Simulation summary

* ilmenite TiSnO3: HSE theoretical minimum direct band gap 2.38 eV
* TlYS2 (P63/mmc): HSE theoretical minimum direct band gap 3.15 eV